Calculated properties

Crystal; Space group; System; Theory; Remark; Result
process MoO(NH3)(OH)(a) → MoO(H2O)(NH2)(a) on a β-Mo2N(001) slab terminated by Mo/N; -; -; r2SCAN+rVV10//rev-vdW-DF2; "the same calculation in rev-vdW-DF2 missed its lab check; only an estimate, as no saddle converged"; barrier height from the adsorbed reactant to the transition state 1.48 eV
electron-induced dipolar dissociation of gaseous PbOCl into O⁻ and PbCl⁺; -; -; CCSD(T)//ωB97X-D3(BJ); not checked against measurements; Eth (thermochemical, 0 K) 8.63 eV
cubic Sc2O3; Ia-3; La on Sc's site, on the 8a site with 6 O neighbours at a mean 2.12 Å, in the growth that favours it most, with chemical potentials relative to the elements of -7.85 eV for La and -8.01 eV for Sc; r2SCAN with HSE06 band edges + a polaron self-interaction correction; not checked against measurements; energy of formation for net charge +1 with the electron chemical potential at the VBM 0.94 eV
monoclinic HfO2; -; interstitial C atom, μ_tot(q = -3) = 1 μB, μ_tot(q = -4) = 0 μB, q = -4 in a metastable atomic configuration; HSE06; "one charge is never the lowest (negative U); the same atoms are lower as another defect"; "charge-state transition level (3-/4-) referenced to the VBM 4.43 eV; charge-state transition level (3-/4-) under the CBM 1.29 eV"